DFT results

With rev-vdW-DF2, we obtain for adsorbed HF on Ru(0001) with preadsorbed F at 9.8 atoms/nm² (lateral cell area: 1.02 nm²) (remark: this method missed its lab check on clean surfaces; an adsorbed state may be short-lived; it binds differently on the clean surface) an E_ads − E_ads(clean surface), positive if weaker of -0.52 eV.
With optB88-vdW//rev-vdW-DF2, we obtain for NH2 on Mo(110) with preadsorbed ethylbenzene (1.1 molecules/nm²) (1.75 nm² cell, PhEt: ethylbenzene) (remark: the same calculation in rev-vdW-DF2 missed its lab check on clean surfaces; the clean surface's cell may differ in width) an E_ads − E_ads(clean surface), positive if weaker of 0.06 eV.